Task: estimate the AK13 result for BeNa$_{2}$GeAs$_{2}$ (P3m1).
Answer: average electronic part of the relative permittivity 7.104, strong optical absorption onset E$_{onset}$ at 10 μm⁻¹ 2.649 eV, R(589 nm) 25.35 %, optical constant n at 589 nm 3.028, extinction coefficient k at 589 nm 0.000 and optical constant n at 193 nm 1.746

Q: What does DFT-PBEsol give for Cs$_{2}$PoI$_{6}$ (Fm-3m) (biaxial ε$_{∥}$ = +4.5%, (110) plane)?
A: The average electronic part of the relative permittivity is 4.922 and the n$_{∞}$ (orientational average) is 2.219.

Task: estimate the AK13 result for H$_{8}$Zn$_{3}$P$_{2}$O$_{12}$ (P2$_{1}$/c).
Answer: average electronic part of the relative permittivity 2.534 and n$_{∞}$ (orientational average) 1.592
Experiment gives H8Zn3P2O12 (β-hopeite, Pnma) a refractive index of 1.574.

Task: estimate the DFT-PBEsol result for WZrCaO$_{6}$ (P312).
Answer: average electronic part of the relative permittivity 4.490, n$_{∞}$ (orientational average) 2.119 and Δn (n$_{e}$ − n$_{o}$) -0.366